At the DFT-LDA level, hexagonal AlAsBN (P$\bar{6}$m2) shows a hole mass (harmonic mean over directions) of 0.211 m_e, a shear modulus (Hill average) of 45.67 GPa, a Young's modulus (Hill average) of 115.3 GPa, an elastic constant C11 of 411.4 GPa and an elastic constant C12 of 152.8 GPa.
At the revTPSS level, orthorhombic ordered Zr$_{0.5}$Hf$_{0.5}$O$_{2}$ (Pmmn) (remark: doubtful) shows a hole mass (harmonic mean over directions) of 1.552 m_e.
According to GGA-PBEsol, monoclinic AsB$_{4}$P$_{2}$Sb (Cm) has a hole mass (harmonic mean over directions) of 0.259 m_e, a shear modulus (Hill average) of 125.6 GPa, a Young's modulus (Hill average) of 290.6 GPa, a Poisson's ratio (Hill average) of 0.157 and a Vickers hardness (empirical estimate) of 18.97 GPa.
At the GGA-PBEsol level, trigonal CdSSnTe (P3m1) shows a hole mass (harmonic mean over directions) of 0.356 m_e.
At the DFT-LDA level, monoclinic ordered Ge$_{1.5}$Si$_{1.5}$N$_{4}$ (Cc) (+2.4% biaxial strain in the (001) plane, other dimensions held) (remark: doubtful) shows a hole mass (harmonic mean over directions) of 1.319 m_e.
At the PBE+D3(BJ) level, Hf3Zr2S10 (C2/m) (+2% uniaxial strain along [010], other dimensions held) shows a hole mass (harmonic mean over directions) of 0.677 m_e, an energy relative to the unstrained cell of 3.573 meV/atom and a uniaxial stress, positive in tension of 2.717 GPa.
According to GGA-PBEsol, ilmenite-type manganese metagermanate (remark: doubtful) has a hole mass (harmonic mean over directions) of 2.376 m_e.
According to MS2, a 2D slab of GaInSSe (+1% biaxial strain in its plane) has a hole mass (harmonic mean over directions) of 0.314 m_e.